We ran r2SCAN+rVV10 on perovskite SrTiO₃ with 1 In and 1 Nb both substituting for Ti per 4 formula units (minimum-energy configuration among those examined, symmetry P1, at zero applied stress) (remark: not checked against measurements) and found that its calculated bandgap is 2.77 eV.